First-principles data

With DFT-HSE06, we obtain for Cs2MoOBr5 (space group I4mm) a maximum local spin moment of 0.481 μB.

With DFT-PBEsol, we obtain for PdAuZn (space group I4mm) (ε_biax = +0.75% in the (001) plane) (remark: without LO-TO splitting) a highest-frequency Γ mode without LO–TO splitting of 201 1/cm.

With DFT-PBEsol, we obtain for W4Nb3 (space group R3m) an elastic stiffness coefficient c33 of 372.4 GPa, an elastic stiffness coefficient c44 of 116.5 GPa, a ν_VRH of 0.327, a longitudinal sound velocity v_l (polycrystalline) of 5.187 km s⁻¹, a transverse elastic wave velocity in the polycrystal of 2.631 km s⁻¹ and a Θ_D (elastic) of 346.0 K.

Calculations on YGaCO (space group R-3m) with r2SCAN-L yield a calculated energy band gap of 1.1 eV.

Calculations on Zn5Se4Te (space group I-4m2) (+1% biaxial strain in the (100) plane) with DFT-PBEsol yield a lowest zone-centre optic mode frequency (negative when imaginary) of 46.05 1/cm.

With r2SCAN+rVV10, we obtain for NbCoGa₂ (space group P4/mmm) (uniaxial strain ε = -3% along [100]) an electronic density of states near the Fermi level (within about 0.2 eV) of 0.408 states/eV per atom, an average Fermi velocity of 4.792 10⁵ m/s, a spin polarization near the Fermi level of -0.32 % and a maximum local spin moment of 0.791 μB.

With rVV10, we obtain for Zr₂PtS₄Se₂ (space group C2/m) a formation energy of -1.2 eV/atom.

Calculations on Ag₂ScBO₄ (space group I4̄) (shear strain of +1.2% between the [100] and [001] directions) with CAM-B3LYP yield a calculated E_g^dir of 6.147 eV.

With PET-OMAD-S (machine-learned potential), we obtain for In₄BNP₄ (space group R3m) an isotropic shear modulus μ (Hill approximation) of 33.26 GPa, a Hill Young's modulus E_H of 87.60 GPa, an elastic stiffness coefficient c11 of 115.0 GPa, an elastic stiffness coefficient c12 of 56.73 GPa, an elastic stiffness coefficient c13 of 50.79 GPa and an elastic stiffness coefficient c33 of 182.1 GPa.

Calculations on CaZn₃O₄ (space group R3m) with DFT-PBEsol yield a volume per atom of 13 Å^3/atom.

Calculations on BSi₂P (space group I4̄2d) (at p = 6 GPa) with DFT-r2SCAN yield a lowest zone-centre optic mode frequency (negative when imaginary) of 212.1 1/cm.

With r2SCAN+rVV10, we obtain for TlVOBr3Cl (space group P1) a m_h* (harmonic average over directions) of 0.568 m0.